Computed values

PBEsol run on TiTa2Te4 (space group C2/m), (110)-oriented surface, 6.9 Å thick film finished: D(E) averaged from about 0.2 eV below to about 0.2 eV above EF = 0.677 states/eV per atom, spin polarization P close to the Fermi level = 14.82 %, largest local magnetic moment (spin contribution) = 0.720 μB